Simulation summary

Calculations on gaseous FeBr(CO)2 (name: bromodicarbonyliron) with binary-encounter-Bethe (BEB) theory on Hartree-Fock orbitals with an ωB97M-V threshold (remark: not checked against measurements; Hartree-Fock's electronic state may differ from DFT's; a ground state's spin is unsure) yield a total electron-impact ionization cross section at 10 eV of 0.142 Å², a total electron-impact ionization cross section at 12 eV of 0.758 Å², a total electron-impact ionization cross section at 15 eV of 2.15 Å², a total electron-impact ionization cross section at 20 eV of 4.24 Å², a total electron-impact ionization cross section at 30 eV of 7.74 Å² and a total electron-impact ionization cross section at 50 eV of 10.8 Å².
Calculations on the gas-phase ligand-exchange reaction MoO2I2 + SiH2Cl2 → MoO2ClI + SiH2ClI with transition-state theory with Eckart tunneling on ωB97M-V//ωB97X-D3(BJ) (remark: not checked against measurements) yield a log10 of the high-pressure-limit rate constant (cm³ molecule⁻¹ s⁻¹) at 100 °C of -30.3, a log10 of the high-pressure-limit rate constant (cm³ molecule⁻¹ s⁻¹) at 200 °C of -27.1, a log10 of the high-pressure-limit rate constant (cm³ molecule⁻¹ s⁻¹) at 300 °C of -25.0 and a log10 of the high-pressure-limit rate constant (cm³ molecule⁻¹ s⁻¹) at 400 °C of -23.4.
With r²SCAN, we obtain for an O atom (neighbours Ga at 1.82 Å (which has 3 O), Zn at 1.97 Å (4 O), In at 2.26 Å (6 O); 1.74 Å from the defect) at an O vacancy (charge 0; the missing O was bonded to 1 In, 1 Ga and 1 Zn; nearest metals Ga at 1.4 Å, Zn at 2.0 Å, In at 2.0 Å, In at 3.3 Å and Zn at 3.4 Å) in amorphous 2:3:1 indium-gallium-zinc oxide (remark: such values missed their lab check; a learned potential made the glass) a ¹⁷O NMR quadrupolar coupling parameter C_Q of 4.40 MHz and a quadrupolar asymmetry of 0.46.
Calculations on cyclo[CH(O)CHCHCHCH]* + O* → cyclo[CCH(O)CHCHCH]* + OH* on Ru(10-15) with RPBE//rev-vdW-DF2 (remark: not checked against measurements) yield a ΔE of reaction with adsorbates at infinite separation of 0.74 eV.
Calculations on a surface O atom (bonded to Si, and to Si of the adsorbate; level with the adsorbate-free surface's top heavy atom) beside the adsorbed product of the step O-H* + SiMe3(NEt2) → O-SiMe2(NEt2)* + CH4 on (101) face of alpha-cristobalite SiO2 carrying 4.9 hydroxyls per square nanometre as single silanols (at a coverage of 0.61/nm²) with r2SCAN+rVV10 (remark: the product may have lower forms) yield an interatomic distance between bonded O and Si atoms of 1.60 Å and a r(O_surf–Si_ads) of 1.64 Å.
With HSE06 on r2SCAN geometries, we obtain for a Ga atom (bonded to 5 O at 1.86 to 2.01 Å) in amorphous 1:2:1 indium-gallium-zinc oxide (pristine, quenched model 3) (remark: such values missed their lab check; a learned potential made the glass) a nuclear quadrupole coupling constant C_Q of ⁷¹Ga of 8.1 MHz.
With rev-vdW-DF2//r2SCAN+rVV10, we obtain for CO adsorbed on Si(100)-(2×1), with one F on each dimer atom (coverage 0.85 per nm², intact) (remark: not checked against measurements; at best metastable, as a reacted form is lower in r2SCAN+rVV10) a ΔE_ads (negative means binding) of -0.21 eV.
With PBEsol ΔSCF on HSE06 geometries, we obtain for a Zn atom (bonded to 5 O at 2.03 to 2.21 Å; 6.7 Å into the amorphous InGaZnO4 from the interface) in a stack of a-SiO2 on a-InGaZnO4 (model 2) (remark: atoms' shifts narrowly missed their lab check; one small model of the interface) a Zn 2p core-level shift with respect to the mean binding energy in the a-InGaZnO4 interior of 0.05 eV, a Zn 2p binding-energy shift in the initial-state approximation, referenced to the mean line inside the amorphous InGaZnO4 layer of -0.02 eV and a screening contribution to the Zn 2p binding energy shift relative to the average in the amorphous InGaZnO4 interior of 0.07 eV.
With DD-RSH-CAM, we obtain for Re on Si's site in 3C-SiC in F-43m an emission bandwidth at room temperature for electron capture by a center of charge +2 of 0.45 eV.
With LAK on r2SCAN geometries, we obtain for an O atom (bonded to 2 In and 1 Ga; 2.98 Å from the defect) at an O vacancy holding one H (charge +1; as H on metal; the missing O was bonded to 2 In and 2 Zn; nearest metals Zn at 1.8 Å, Zn at 2.0 Å, In at 2.3 Å, In at 2.6 Å and Ga at 3.4 Å) in amorphous 2:1:1 indium-gallium-zinc oxide (remark: such values missed their lab check; a learned potential made the glass) a ¹⁷O NMR quadrupolar coupling parameter C_Q of 4.39 MHz.
Calculations on gaseous ZnMe2(NCMe) (name: (acetonitrile)dimethylzinc) with ωB97X-D3(BJ) yield a Hirshfeld charge of the zinc atom of 0.43 e, a net Hirshfeld charge of each methyl (CH3) ligand of -0.28 e and a Hirshfeld charge on the acetonitrile ligand of 0.13 e.
With ωB97X-D3(BJ), we obtain for gaseous B(OH) (name: hydroxoboron) a zero-point vibrational energy (ZPVE) of 0.364 eV.